Calculated properties

Q: What does r2SCAN ΔSCF on r2SCAN+rVV10 geometries give for a C atom (bonded to O and Ru, and to 3 Mo of the surface) of intact adsorbed RuCpEt(CO)2 on pristine Mo(110) (adsorbed at a surface density of 0.89 × 10¹⁴ per cm²) (remark: its lab check passed, but had no case like this)?
A: The core-level C 1s binding energy (from the Fermi level, calibrated to one measured line) is 284.64 eV.

Q: What does HSE06 ΔSCF on r2SCAN+rVV10 geometries give for a C atom (bonded to O and Mo; one of 5 alike) of intact adsorbed Mo(CO)6 on hydroxylated m-HfO₂(1̄11) with terminal and bridging OH coverages of 2.3 and 2.3 nm⁻² (adsorbed at a surface density of 0.76 × 10¹⁴ per cm²) (remark: its lab check passed, but had no case like this; a bond of the surface opens)?
A: The core-level C 1s binding energy (from the vacuum level of the adsorbate-free surface, calibrated to one measured line) is 292.03 eV.

Q: What does r2SCAN ΔSCF on r2SCAN+rVV10 geometries give for a C atom (in C5H9N2, which has no bond to the surface; bonded to H, C and N; one of 2 alike) of reacted 1,3-dimethylimidazol-2-ylidene (turned into C5H9N2 (with H from the slab, with no bond to the surface)) on (101) surface of α-cristobalite SiO₂ with a single-silanol density of 4.9 nm⁻² (adsorbed at a surface density of 0.61 × 10¹⁴ per cm²) (remark: its lab check passed, but had no case like this; other products may be lower)?
A: The core-level C 1s binding energy (from the vacuum level of the adsorbate-free surface, calibrated to one measured line) is 292.18 eV.

Task: estimate the PBEsol ΔSCF on r2SCAN+rVV10 geometries result for a C atom (bonded to 3 H and Si; one of 3 alike) of intact adsorbed SiMe3Cl on Ru(0001)-(2×2) with 0.25 ML of O in hcp sites (adsorbed at a surface density of 0.99 × 10¹⁴ per cm²) (remark: its lab check passed, but had no case like this; at best metastable, as a reacted form is lower; the hole is probably overscreened in this small cell).
Answer: core-level C 1s binding energy (from the Fermi level, calibrated to one measured line) 284.34 eV

Task: estimate the HSE06 ΔSCF on r2SCAN+rVV10 geometries result for a C atom (in CH3; bonded to 3 H, and to Si of the surface) of reacted InMe3 (split into C2H6FIn (with F from the slab, with no bond to the surface) and CH3 (on Si)) on Si(100)-(2×1):F with F–Si–Si–F dimers (adsorbed at a surface density of 0.85 × 10¹⁴ per cm²) (remark: its lab check passed, but had no case like this; other products may be lower).
Answer: core-level C 1s binding energy (from the vacuum level of the adsorbate-free surface, calibrated to one measured line) 290.16 eV

Task: estimate the RPBE ΔSCF on r2SCAN+rVV10 geometries result for a C atom (bonded to 3 H and C; one of 8 alike) of gaseous tetrakis(diethylamido)hafnium (Hf(NEt2)4) (isolated molecule) (remark: its lab check passed, but lacked some of these elements).
Answer: core-level C 1s binding energy (from the vacuum level, calibrated to one measured line) 289.91 eV and core-level C 1s binding-energy shift (relative to C bonded to 4 H in gaseous CH4) -0.93 eV

Task: estimate the r2SCAN ΔSCF on r2SCAN+rVV10 geometries result for a C atom (bonded to H and 2 C, and to Al of the surface) of intact adsorbed thiophene on clean (0001) face of Al₂O₃ in the alpha phase (adsorbed at a surface density of 0.73 × 10¹⁴ per cm²) (remark: its lab check passed, but had no case like this).
Answer: core-level C 1s binding energy (from the vacuum level of the adsorbate-free surface, calibrated to one measured line) 290.73 eV

Task: estimate the r2SCAN ΔSCF on r2SCAN+rVV10 geometries result for a C atom (in C4H10AlO; bonded to 3 H and Al) of the adsorbed product of the step N-H* + AlMe2(OiPr) → N-AlMe(OiPr)* + CH4 on β-Si₃N₄(0001) surface with 6.0 NH₂ and 6.0 NH groups per nm² (adsorbed at a surface density of 0.67 × 10¹⁴ per cm²) (remark: its lab check passed, but had no case like this; the product may have lower forms).
Answer: core-level C 1s binding energy (from the vacuum level of the adsorbate-free surface, calibrated to one measured line) 287.40 eV